First-principles data

Calculations on Ag2Cu2AsO6 (C2/m) with r²SCAN yield a nearest-neighbour bond length d(As–O) of 1.83 angstrom, a nearest-neighbour bond length d(Cu–O) of 1.99 angstrom and a nearest-neighbour bond length d(Ag–O) of 2.12 angstrom.

With r²SCAN+rVV10, we obtain for AuGe2Te4 (No. 111) a calculated density of 6.51 g cm⁻³.

With r²SCAN, we obtain for La2Zn2Ge (C2/m) a bulk modulus of 57.4 GPa.

With r²SCAN, we obtain for AgFe4Hf (No. 216) a wavelength of the dip in reflectivity of 420 nm and a dip reflectivity R_dip of 47 %.